Simulation summary

## bare Ta(110), surface Ta atom (bonded to 10 Ta, and to 2 Cl and Ta of the adsorbate; level with the adsorbate-free surface's top heavy atom) beside reacted TaCl5 (split into Cl3Ta (on Ta) and 2 × Cl (on Ta)), coverage 0.81 per nm²
r2SCAN+rVV10 results
remark: other products may be lower
shortest bond length Ta-Ta: 2.74 Å
longest bond length Ta-Ta: 3.44 Å
shortest bond length Ta-Cl (to the adsorbate): 2.63 Å
longest bond length Ta-Cl (to the adsorbate): 2.66 Å
bond length Ta-Ta (to the adsorbate): 2.94 Å

## CdTe, (P_{Te} + P_{Te}) complex, charge +1, C2v symmetry, atom: one of the defect's two P, with 1 P and 3 Cd as neighbours
r²SCAN results
single-atom (Einstein) wavenumber (stiffest axis, with all other atoms held): 345 cm-1
single-atom (Einstein) wavenumber (middle axis, with all other atoms held): 268 cm-1
single-atom (Einstein) wavenumber (softest axis, with all other atoms held): 190 cm-1

## sinoite (Si2N2O), vanadium-for-Si substitution, charge 0, spin 1/2, about C1 symmetry, nucleus: V with 1 O at 1.75 Å and 3 N at 1.84 to 1.85 Å, part of the defect and with the most spin
HSE results
remark: transition-metal guests' couplings missed their lab check; the orbital term is left out, and may be large
axial ⁵¹V hyperfine coupling b (A∥ = a + 2b): -92.8 MHz

## clean m-ZrO2(-111), O atom (in C2F3O2; bonded to C, and to Zr of the surface; one of 2 alike) of reacted CF3COOH (split into C2F3O2 (on Zr) and H (on O)), at a coverage of 0.75/nm²
r2SCAN ΔSCF on r2SCAN+rVV10 geometries results
remark: not checked against measurements; other products may be lower
core-level O 1s binding-energy shift (relative to O bonded to C in gaseous CF3COOH): -2.04 eV
initial-state part of the O 1s shift (relative to O bonded to C in gaseous CF3COOH): -0.08 eV
final-state (screening) part of the O 1s shift (relative to O bonded to C in gaseous CF3COOH): -1.96 eV